Calculated properties

According to HSE06 ΔSCF on r2SCAN geometries, Be on C's site next to O on C's site in C in Fd-3m (charge -2, atom: O with 2 C at 1.43 Å and 1 Be at 1.59 Å, part of the defect) (remark: such values missed their lab check; one k-point can split like atoms by about 0.3 eV) has an O 1s XPS chemical shift vs. interstitial O (q = 0) of -0.71 eV.
According to binary-encounter-Bethe (BEB) theory on Hartree-Fock orbitals with an ωB97M-V threshold, gaseous AlHEt2 (name: diethylhydridoaluminium) (remark: this method missed its lab check) has a maximum total electron-impact ionization cross section of 14.9 Å².
At the RPBE on r2SCAN geometries level, Os migration by the vacancy mechanism in V2N in P-31m (on V's site, paired with a vacancy of V, rich limits set by the pure elements or spontaneous vacancies, ignoring other compounds) (remark: the same calculation in r2SCAN missed its lab check; diffusion in real samples may be far faster) shows an activation energy for diffusion including vacancy formation in the vanadium-rich limit of 4.81 eV and an activation energy for diffusion including vacancy formation in the nitrogen-rich limit of 3.53 eV.
According to HSE06 on r2SCAN+rVV10 geometries, S-substituted 2H-MoSe2 (P63/mmc, 6.25% of the Se sublattice, 2.0×10²¹ dopants/cm³) (layered bulk crystal, periodic neutral dopants, pristine r2SCAN+rVV10 cell, no SOC) (remark: not checked against measurements) has a height of the conduction valley at 0.25 of the K-to-H distance above the conduction band minimum in the pristine host of 0.171 eV, a change on doping in the energy of the conduction valley at 0.25 of the way from K to H relative to the band edge of -0.053 eV, a depth of the K valence valley below the VBM, undoped host of 0.274 eV and a change on doping in the depth of the valence valley at K below the valence band edge of 0.034 eV.
At the optB88-vdW//rev-vdW-DF2 level, CH3CH2CH2* → CH3CHCH2* + H* on the Al-terminated NiAl(100) surface (remark: the same calculation in rev-vdW-DF2 missed its lab check; the barrier may be too low, as DFT didn't follow the whole path) shows an activation energy (Ea) relative to the adsorbed reactant state of 0.90 eV.
According to HSE06 (partly with r2SCAN force constants) + T-matrix and Boltzmann transport, a substitutional Cr impurity at the C site in 4H-SiC in P63mc, no. 186 (4H polytype, quasi-cubic C site, neutral charge state with 2 unpaired electrons, Cr relaxed off-site into an interstitial–vacancy-like pair, defect concentration 1 × 10²⁰ cm⁻³, directionally averaged) (remark: the same calculation in r2SCAN missed its lab check; leaves out scattering by the defect's spin or reorientation; from a small supercell, whose images affect the defect strongly) has a κ_lat(200 K) of 269 W m-1 K-1, a κ_lat(400 K) of 121 W m-1 K-1 and a κ_lat(600 K) of 83.8 W m-1 K-1.
According to DD-PBE0 on HSE06 geometries, a Ga vacancy paired with a substitutional S impurity at the As site in zinc-blende GaAs (charge -1, spin 1/2, about Cs symmetry, nucleus: S with 3 Ga at 2.37 Å, part of the defect, 3.93 Å from the atom with the most spin) has an e²Qq/h of ³³S of 19.6 MHz and a net unpaired spin inside the atomic Voronoi polyhedron of 0.004 electrons.
At the HISS level, V on Si's site with added H near the interface of nitrided SiO2 on the polar faces of 4H-SiC (3.1 Å into the 4H-SiC from interface 1, the Si face, (0001), of 4H-SiC against nitrided SiO2) (remark: one site in one model; not checked against measurements) shows a binding energy Eb referenced to an isolated H atom, positive for a bound state, with the defect charge unchanged at +1 of 2.43 eV, a binding energy Eb referenced to an isolated H atom, positive for a bound state, with the defect charge unchanged at 0 of 1.83 eV, a binding energy Eb referenced to an isolated H atom, positive for a bound state, with the defect charge unchanged at -1 of 0.66 eV, an Eb(H) (free-atom reference, EF = EV of 4H-SiC, positive if bound) of 3.03 eV, a binding energy relative to an isolated H atom with the Fermi level at midgap of 4H-SiC (positive = bound) of 1.74 eV and a hydrogen binding energy referenced to the isolated atom in the n-type limit (Fermi energy at the CBM of 4H-SiC, positive if favorable) of 1.88 eV.